{"compound": "fluorinated (001)-oriented m-HfO2 slab with 7.6 bridge-bonded F atoms per nm²", "system": "F atom (bonded to C, and to Hf of the surface) of intact adsorbed CF4, coverage 0.95 per nm²", "method": "r²SCAN ΔSCF on r²SCAN+rVV10 geometries", "remark": "its lab check passed, but had no case like this; one of several forms of this termination; the surface is metastable, as it has a lower form", "F 1s BE (vs. E_vac of the adsorbate-free surface, one-point calibration to experiment) [eV]": 694.87}
{"compound": "bare anatase TiO2(101)", "system": "F atom (bonded to C, and to Ti of the surface) of intact adsorbed octafluorocyclobutane, coverage 0.86 per nm²", "method": "PBEsol ΔSCF on r²SCAN+rVV10 geometries", "remark": "its lab check passed, but had no case like this", "F 1s BE (vs. E_vac of the adsorbate-free surface, one-point calibration to experiment) [eV]": 693.88}